Computed values

## PbGeO4 (#65), neutral O vacancy defect (VO) (4-fold site), 24-atom simulation cell, with respect to the elemental phases
PBE results
remark: doubtful
defect formation energy: 0.96 eV

## Ge2Si3 (Cm), neutral Si vacancy (next to 1 Ge and 3 Si), 30-atom cell, Si-rich
PBEsol results
defect formation energy: 2.56 eV

## SnSi5 (#164), neutral Si vacancy defect (VSi) (site 2 of 5), 36-atom cell, Si-rich growth conditions
vdW-DF-C09 results
remark: doubtful: it includes the strain energy of another functional's geometry
defect formation energy: 0.71 eV

## SnGeO4 (#14), neutral O vacancy defect (VO) (next to 1 Ge and 2 Sn), 24-atom simulation cell, with respect to the elemental phases
PBE results
defect formation energy: 3.35 eV

## Ta5NbN3 (#8), neutral interstitial Ta (Ta_i), 27-atom simulation cell, with respect to the elemental phases
r2SCAN results
defect formation energy: 9.56 eV

## TaNb2N3 (#187), neutral Ta vacancy defect (VTa), 24-atom simulation cell, with respect to the elemental phases
PET-MAD-S 1.6 (machine-learned potential) results
defect formation energy: 3.20 eV

## LuAu2In (#225), neutral In vacancy defect (VIn), 32-atom simulation cell, with respect to the elemental phases
r2SCAN results
defect formation energy: 1.61 eV

## CdTe (P3m1), neutral Cd-on-Te antisite, 36-atom cell, Cd-rich
PBEsol results
defect formation energy: 2.27 eV

## SiGe (#44), neutral Ge vacancy defect (VGe) (site 2 of 5), 30-atom cell, Si-rich growth conditions
PBE results
remark: doubtful: it includes the strain energy of another functional's geometry
defect formation energy: 2.56 eV

## Ca4Hf3ZrS12 (#6), neutral S vacancy defect (VS) (site 10 of 12), 40-atom simulation cell, with respect to the elemental phases
PBEsol results
defect formation energy: 3.18 eV

## PtNiSi (I-4m2), neutral Ni-on-Si antisite, 24-atom cell, from the pure elements
MACE-MPA-0 (machine-learned potential) results
defect formation energy: 2.48 eV

## Al3NPSb (#8), neutral P vacancy defect (VP), 36-atom simulation cell, with respect to the elemental phases
r2SCAN results
defect formation energy: 3.45 eV